According to TPSS, orthorhombic Hg3SeTe2 (space group Imm2) has a volume per atom of 34.6 Å³ per atom.